Simulation summary

With HISS, we obtain for V_P near the Al2O3/InP(001) interface with In termination (d = 8.0 Å from interface 1 on the InP side, upper InP (001) face with cation termination contacting Al2O3, 4×In coordination) (remark: one site in one model; a metastable level in HSE06; the same calculation in HSE06 missed its lab check) a thermodynamic charge-state transition energy (+1/0) from the valence band top of InP of 1.37 eV and a thermodynamic charge-state transition energy (0/-1) from the valence band top of InP of 1.26 eV.